First-principles data

Task: estimate the band alignment (HSE06, as a correction to r2SCAN) result for the orthorhombic AlY3O6(110) surface [Cmc2_1] (against: Si).
Answer: barrier for electrons from silicon by HSE06 4.27 eV, barrier for holes from silicon by HSE06 0.66 eV and limiting barrier from silicon by HSE06 0.66 eV

Task: estimate the band alignment (HSE06, as a correction to r2SCAN+rVV10) result for the (010) surface of wolframite-type MgWO4 [P2/c] (against: Si).
Answer: barrier for electrons from silicon by HSE06 1.17 eV, barrier for holes from silicon by HSE06 2.56 eV and limiting barrier from silicon by HSE06 1.17 eV